Calculated properties

crystal	method	remark	lead interstitial or interstitialcy migration barrier in the [13̄0] direction [eV]
GB diffusion of Pb in the Σ5 (310)[001] symmetric tilt GB of fcc Rh	DFT-PBEsol	the same calculation in r2SCAN missed its lab check; may depend on the cell's width	1.58